LiNaSe (Pnma), electrons; r2SCAN+SOC; (S²σ/τ)_max at T = 300 K: 2.1 ×10¹⁰ W/(m K² s); (S²σ/τ)_max at T = 600 K: 5.6 ×10¹⁰ W/(m K² s); (S²σ/τ)_max at T = 900 K: 10 ×10¹⁰ W/(m K² s)
Al₂Ru (Fddd), electrons; HSE06+SOC; (S²σ/τ)_max at T = 300 K: 15 ×10¹⁰ W/(m K² s); (S²σ/τ)_max at T = 600 K: 55 ×10¹⁰ W/(m K² s); (S²σ/τ)_max at T = 900 K: 98 ×10¹⁰ W/(m K² s)
Ba2Pb (Pnma), electrons; HSE06+SOC; (S²σ/τ)_max at T = 300 K: 5.1 ×10¹⁰ W/(m K² s); (S²σ/τ)_max at T = 600 K: 14 ×10¹⁰ W/(m K² s); (S²σ/τ)_max at T = 900 K: 24 ×10¹⁰ W/(m K² s)
MgWO4 (P2/c), electrons; HSE06+SOC; (S²σ/τ)_max at T = 300 K: 11 ×10¹⁰ W/(m K² s); (S²σ/τ)_max at T = 600 K: 24 ×10¹⁰ W/(m K² s); (S²σ/τ)_max at T = 900 K: 31 ×10¹⁰ W/(m K² s)